## C on Si's site near the interface of nitrided SiO2 on 4H-SiC(11-20), 0.9 Å into the 4H-SiC from interface 1, at a site bonded to 1 C + 2 N + 1 O
HSE results
remark: one site in one model; one charge is only metastable; this method missed its lab check
transition level above valence band of 4H-SiC (+2/+1): -0.43 eV
transition level below conduction band of 4H-SiC (+2/+1): 3.56 eV
transition level above valence band of amorphous SiO2 (+2/+1): 2.11 eV
transition level below conduction band of amorphous SiO2 (+2/+1): 5.37 eV
transition level above valence band of 4H-SiC (0/-1): 3.42 eV
transition level below conduction band of 4H-SiC (0/-1): -0.28 eV